Simulation summary

La6C2N in C2/m / HSE06 / average DOS within approximately ±0.2 eV of the Fermi level: 0.703 states/eV per atom
Ca2HFBrCl in I212121 / HSE06+D3(BJ) / ΔEf: -2.54 eV atom⁻¹
YNi3Cu9 in P-1, Pd incorporated on the Ni sublattice (Pd_Ni) (next to 8 Cu and 2 Ni), on 1 of 6 sublattice sites / HSE06 / average DOS within approximately ±0.4 eV of the Fermi level: 0.320 states/eV per atom
Sc3RhAl3Si2 in P-62m, (10-10) surface, 17.1 Å slab / r2SCAN+rVV10 / WF: 3.52 eV
WRu6Al5 in Cmmm, neutral Al-site vacancy (V_Al) (site 3 of 3), 36-atom host supercell / mBEEF / average DOS within approximately ±0.4 eV of the Fermi level: 0.637 states/eV per atom
Zr4CoAg in P4/mmm, (110) surface, 6.8 Å slab / HSE12s (remark: doubtful: it includes the strain energy of another functional's geometry) / surface energy per unit area: 1.88 J/m^2
ordered CuAlS0.5Se1.5 in C2, Co incorporated on the Cu sublattice (Co_Cu), x_Co = 25% / LDA / total spin moment per cell: 2 Bohr magnetons / largest local magnetic moment (spin contribution): 1.752 Bohr magnetons
MnP-type palladium monosilicide, Ge incorporated on the Si sublattice (Ge_Si), on 1 of 16 sublattice sites / r²SCAN / cell parameter a: 5.610 Å / b-axis length: 3.436 Å / lattice parameter c: 6.161 Å / mean distance between the dopant and its 8 nearest neighbours: 2.625 Å / lattice volume change on a per-atom basis: 0.584 %
Hf5In3 in P4/mmm / BEEF-vdW / average DOS within approximately ±0.2 eV of the Fermi level: 0.882 states/eV per atom
LaRhAl4Si2 in P4/mmm, neutral interstitial C atom (C_i), 32-atom host supercell / HISS+SOC / average DOS within approximately ±0.4 eV of the Fermi level: 0.198 states/eV per atom
ordered Hf0.5Ti0.5CoCuAl in P-4m2 / HSEsol / average DOS within approximately ±0.4 eV of the Fermi level: 0.559 states/eV per atom
W3VS5Se3 in P3m1, neutral interstitial H atom (H_i), 36-atom host supercell / HISS / total spin moment per cell: 2 Bohr magnetons / largest local magnetic moment (spin contribution): 0.797 Bohr magnetons
beta-tungsten disilicide, Ti incorporated on the Si sublattice (Ti_Si), on 1 of 18 sublattice sites / HSE06 / calculated energy gap between occupied and unoccupied states: 0.089 eV
Sr4Pd5Zn3 in P-6m2, In incorporated on the Zn sublattice (In_Zn) (site 2 of 2), on 1 of 9 sublattice sites / r²SCAN / cell parameter a: 4.438 Å / lattice parameter c: 16.94 Å / mean distance between the dopant and its 3 nearest neighbours: 2.657 Å / lattice volume change on a per-atom basis: 1.251 %
RuGeSi in P4/nmm, (001) surface, 10.7 Å slab / rev-vdW-DF2 (remark: doubtful: it includes the strain energy of another functional's geometry) / surface energy per unit area: 1.16 J/m^2
hexagonal tungsten trioxide in P6/mmm, Sc incorporated on the W sublattice (Sc_W), on 1 of 6 sublattice sites / PBEsol (remark: doubtful: the moment doesn't fit the electron count, so bands are partly filled on this k-mesh) / total spin moment per cell: 2.183 Bohr magnetons / largest local magnetic moment (spin contribution): 0.208 Bohr magnetons